Calculated properties

Formula & Space group & Method & Calculated band-gap energy [eV] \\
\hline
Sr$_3$Cu$_2$Fe$_2$O$_5$Se$_2$ & #139 & HSE06 hybrid DFT & 2.0 \\
ordered Cs$_{0.5}$Rb$_{0.5}$SrAs & #99 & HSE06 hybrid DFT & 1.5 \\